r2SCAN predicts that Y-doped tetragonal (P42/nmc) ZrO2 with Y on 6.25% of cation sites and compensating vacancies on 1.56% of O sites (epitaxial constraint: polar phase (001), biaxial strain -3%, orientation of lowest energy for this phase, 1 SQS, Zr30Y2O63) (remark: not checked against measurements) has a calculated VBM–CBM gap (counting any defect levels) of 4.32 eV.
HSE06 gives a gallium–oxygen divacancy (Vac_Ga–Vac_O) in InGaZnO4 in P2/m, No. 10 (cation-ordered structure, O site coordinated by 2 Ga + 2 Zn, average distance 2.03 Å, total magnetic moment 1 μB for q = +2 and 2 μB for q = +1, metastable configuration for q = +1) (remark: one charge is never the lowest (negative U); one charge would lose its carrier to a band) a ΔQ in the one-dimensional configuration coordinate diagram (+2/+1) of 4.22 amu^½ Å and a maximum displacement of any atom between the q = +2 and q = +1 geometries of 0.31 Å.
ωB97M-V//ωB97X-D3(BJ) gives gaseous Ta(OH)⁻ (anion of: hydroxotantalum) a ground-state multiplicity of 4.
PBE0-D3(BJ)//ωB97X-D3(BJ) predicts that the gas-phase electron-impact dissociative ionization RhOI + e⁻ → I⁺ + RhO + 2e⁻ (remark: not checked against measurements; includes a large, rough spin-orbit shift) has an Eth (thermochemical, 0 K) of 12.70 eV.
r2SCAN+rVV10 gives H2 adsorbed on a full inhibitor layer of butylphosphonic acid (bound by BuPO3H2 + OH* → PC4H10O3* + H2O; 3.3 per nm²) on OH-terminated amorphous HfO2 (6.7 OH nm⁻²) (1.19 nm² supercell) (remark: one patch of a glass that a learned potential made) an adsorption-induced dipole moment per cell, positive if its positive end points away from the surface of 0.00 e Å, a ΔE_ZPE of adsorption of 0.01 eV and a harmonic adsorption entropy at 250 °C and 1 bar of -40 J/(mol K).
PBEsol predicts that a (110) superlattice of rutile TiO2 and SnO2 (1 and 1 cation planes in turn, stress-free, space group Pm, the ideal rutile cell's axes a ≤ b) (remark: the same calculation in r2SCAN+rVV10 missed its lab check; the cell is polar, so this may be a frozen ferroelectric's response; undoped rutile TiO2 comes out much too soft) has a wavenumber of the soft transverse optical phonon polarised along a of 211 cm^-1, an ω_soft (E ∥ b) of 211 cm^-1, a wavenumber of the soft transverse optical phonon polarised along c of 92 cm^-1, a relative contribution of the soft mode to the lattice dielectric constant along a of 0.33, a fractional soft-mode contribution to ε_ion along b of 0.33 and a proportion of the ionic dielectric response along c arising from the soft phonon of 0.50.
r2SCAN gives N-doped 3C-SiC (F-43m, 7.6×10²⁰ cm⁻³, 1.56% of C sites substituted) (neutral dopants in a periodic supercell, undoped r2SCAN lattice parameters, without SOC) (remark: the same calculation in HSE06 missed its lab check) a calculated bandgap shift upon doping, measured between the host-like band edges of -0.013 eV.
rev-vdW-DF2//r2SCAN+rVV10 predicts that the reaction BuSH → SH* + C4H9* (BuSH = butanethiol) on bare Ta(110) (1.23 nm² cell) (remark: not checked against measurements) has an annealed-surface reaction energy, separated reactants to adsorbed products of -3.60 eV.
r2SCAN ΔSCF on r2SCAN+rVV10 geometries gives an F atom (in F5W; bonded to W, and to Zr of the surface; F-W 2.06 Å, F-surface Zr 2.19 Å) of reacted WF6 (split into F5W (on O and Zr) and F (on Zr)) on ZrO2(-111) (monoclinic, clean surface) (areal coverage of 0.75 per square nanometer) (remark: its lab check passed, but had no case like this; other products may be lower) a F 1s core-level binding energy (CLBE, from the surface's pre-adsorption vacuum level, aligned to one measured peak) of 690.28 eV.
r2SCAN predicts that Pt at the Ga position in α-Ga2O3 (remark: the spin is unsure) has a number of unpaired electrons per defect of charge +2 of 1, a number of unpaired electrons per defect of charge +1 of 0.0, a number of unpaired electrons per defect of charge 0 of 1 and a Pt local moment for q = +2 (PAW sphere) of 0.34 Bohr magnetons.
HSE06 gives Nb at the Mg position in MgO an upper limit of the stable charge-state range of 3 e and a lower limit of the stable charge states of 0.00 e.
r2SCAN predicts that an O atom (neighbours Ga at 1.82 Å (which has 3 O), Ga at 1.85 Å (4 O), Zn at 2.10 Å (4 O); 1.46 Å from the defect) at an O vacancy (charge +1; the missing O was bonded to 3 Ga; nearest metals Ga at 1.8 Å, Ga at 2.0 Å, Ga at 2.1 Å, Zn at 3.3 Å and Zn at 3.6 Å) in amorphous oxide of Ga and Zn in the atomic ratio 1:1 (remark: a learned potential made the glass; this form is never the stable one in HSE06) has an integrated s spin density within the atom's PAW sphere of 0.006 electrons and a spin-up minus spin-down p occupancy of the atom's PAW sphere of 0.088 electrons.